DFT results

Q: What does B3LYP-D4/C-PCM with no outer waters give for the [Te(C6H5O7)(OH)4]⁻ anion in water (octahedral, singlet, ligand bound by 1 alcohol O and 1 carboxyl O, protonated at carboxyl O; ligand, in any protonation state: citrate)?
A: The highest ν_harm is 3719 cm-1.

Q: What does DD-PBE0 give for one added water molecule (whole or as two hydroxyls) in amorphous Ga-Zn oxide (Ga:Zn = 5:1) (at a site beside a void where it rests at charge 0 as two hydroxyls, with O bonded to Ga at 1.97 Å, Ga at 2.08 Å, Ga at 2.11 Å, and O bonded to Ga at 1.86 Å, Ga at 2.15 Å) (remark: a learned potential made the glass; not checked against measurements, and a related check on crystals missed; one site in one model)?
A: The E_2OH − E_molecule is -0.19 eV.